r²SCAN predicts that the (211) surface of Hf2TiSi2 (space group P4/mbm) has a F adsorption energy (r2SCAN) of -2.884 eV.

r²SCAN gives the (102) FeCoB₂ surface (space group #26) a F adsorption energy (r2SCAN) of -0.96 eV.

r²SCAN predicts that the (111) surface of Ti6Ni16Si7 (space group Fm-3m) (slab: large) has a F adsorption energy (r2SCAN) of -3.076 eV.

r²SCAN predicts that Zr₃Sn₄Sb₂ (space group #5) has a F adsorption energy (r2SCAN) of -2.08 eV.